Computed values

anatase TiO2 in I41/amd, Co on Ti's site, charge +2, spin 3/2, about C1 symmetry, nucleus: Ti with 6 O at 1.86 to 2.32 Å, 3.13 Å from the atom with the most spin
functional: r2SCAN on HSE06 geometries
remark: hardly checked against measurements for such a metal; a lower, rearranged state exists; in a test radical the isotropic part was over 25% off the all-electron value
A_iso(⁴⁷Ti): 1.43 MHz
A_dip(⁴⁷Ti) (A∥ = A_iso + 2A_dip): -0.08 MHz